Simulation summary

SnSb₂S₂Te₂, sheet by HSE06@PBE (remark: doubtful) → electron affinity 4.08 eV